{"formula": "Ti-Pt compound Ti2Pt", "sg": "I4/mmm", "xc": "DFT (PBEsol)", "Debye temperature from elastic wave velocities [K]": 368.6}
{"formula": "Ga3NPAs", "sg": "Imm2", "xc": "DFT (PBEsol)", "Debye temperature from elastic wave velocities [K]": 411.2}
{"formula": "ordered Zr0.5Ti0.5Pd3", "sg": "P63/mmc", "xc": "EAM (force field)", "Debye temperature from elastic wave velocities [K]": 237.9}
{"formula": "Cs2BaCdHgS4", "sg": "Cm", "xc": "DFT (r2SCAN)", "Debye temperature from elastic wave velocities [K]": 168.8}
{"formula": "manganese rhenium cadmium germanide (Mn3Re3Cd2Ge4)", "sg": "Cmmm", "xc": "MACE-MPA-0 (machine-learned potential)", "Debye temperature from elastic wave velocities [K]": 307.6}
{"formula": "sodium lithium lead sulfide (NaLiPb2S3)", "sg": "Cm", "xc": "DFT (r2SCAN)", "Debye temperature from elastic wave velocities [K]": 196.4}
{"formula": "Ga2Al2PAs3", "sg": "Pmm2", "xc": "GAM", "Debye temperature from elastic wave velocities [K]": 383.2}
{"formula": "PbCdSn2Se3S", "sg": "Cm", "xc": "DFT (PBEsol)", "Debye temperature from elastic wave velocities [K]": 212.4}